First-principles data

compound, space group, functional, result
NaLi3MnH6 (sodium lithium manganese hydride), #166, DFT-r2SCAN, electron mass (in the ab plane) 2.9 m_e; electron mass (along c) 1.4 m_e
Tl2US4, Pbam, r2SCAN+rVV10, electron mass (along c) 1.2 m_e; electron mass (along a) 32 m_e
NaGdTe2 (sodium gadolinium telluride), #166, r2SCAN+rVV10, electron mass (in the ab plane) 0.49 m_e; electron mass (along c) 0.71 m_e
Mg3Mn4O7 (magnesium manganese oxide), #71, r2SCAN+U, electron mass (along b) 0.34 m_e; electron mass (along c) 0.34 m_e; electron mass (along a) 0.35 m_e
ILaTe, #59, r2SCAN+rVV10, electron mass (along a) 1.3 m_e; electron mass (along b) 1.3 m_e; electron mass (along c) 1.9 m_e
As2O8Sr3, #14, DFT-r2SCAN, electron mass (along b) 0.47 m_e; electron mass (at 14° from c) 0.49 m_e; electron mass (at 14° from the normal to the bc plane) 0.50 m_e
β-NH4CH2O2N, -, r2SCAN+rVV10, electron mass (along b) 0.62 m_e; electron mass (along a) 0.63 m_e; electron mass (along c) 0.73 m_e
Br2FNp, #160, r2SCAN+rVV10, electron mass (in the ab plane) 26 m_e
Cl2FTlV, #123, r2SCAN+U, electron mass (in the ab plane) 0.38 m_e; electron mass (along c) 0.23 m_e
SrMg2I6 (strontium magnesium iodide), #12, r2SCAN+rVV10, electron mass (along b) 0.37 m_e; electron mass (at 4° from the normal to the ab plane) 0.62 m_e; electron mass (at 4° from a) 2.1 m_e
AgCoO8Se2, #12, r2SCAN+U, electron mass (along b) 1.2 m_e; electron mass (along a) 1.8 m_e; electron mass (normal to the ab plane) 6.5 m_e
Li4InRh3O8, R-3m, DFT-r2SCAN, electron mass (in the ab plane) 1.2 m_e; electron mass (along c) 1.4 m_e
YAgW2O8, C2/m, DFT-r2SCAN, electron mass (at 2° from the normal to the bc plane) 1.6 m_e; electron mass (at 2° from c) 3.8 m_e; electron mass (along b) 4.3 m_e
RaNiO2 (radium nickel oxide), #63, r2SCAN+U, electron mass (along c) 1.0 m_e; electron mass (along a) 1.6 m_e; electron mass (along b) 4.2 m_e
Li2UCl6 (lithium uranium chloride), #163, r2SCAN+rVV10, electron mass (in the ab plane) 38 m_e
CaAg2Se2 (calcium silver selenide), #164, DFT-r2SCAN, electron mass (in the ab plane) 0.17 m_e; electron mass (along c) 0.14 m_e
Fr2Tl3Br5 (francium thallium bromide), #12, r2SCAN+rVV10, electron mass (along b) 0.63 m_e; electron mass (at 2° from c) 0.93 m_e; electron mass (at 2° from the normal to the bc plane) 3.1 m_e
C6H24Cl6N3Sb, #2, r2SCAN+rVV10, electron mass (along [1−10]) 3.5 m_e
RbYHgS3 (rubidium yttrium mercury sulfide), #63, r2SCAN+rVV10, electron mass (along c) 0.30 m_e; electron mass (along a) 0.33 m_e; electron mass (along b) 0.56 m_e
Mg2MnTiN4, P2/m, DFT-r2SCAN, electron mass (along b) 0.38 m_e; electron mass (along [101]) 0.58 m_e
InNbOCl4, C2, r2SCAN+rVV10, electron mass (along c) 0.71 m_e; electron mass (along b) 1.2 m_e
akimotoite (MgO3Si), -, DFT-r2SCAN, electron mass (in the ab plane) 0.40 m_e; electron mass (along c) 0.43 m_e
CdZn3O4, Pmn21, DFT-r2SCAN, electron mass (along a) 0.16 m_e; electron mass (along b) 0.17 m_e; electron mass (along c) 0.17 m_e
Ba2Ca2F2OSe2, #139, DFT-r2SCAN, electron mass (in the ab plane) 0.80 m_e; electron mass (along c) 0.55 m_e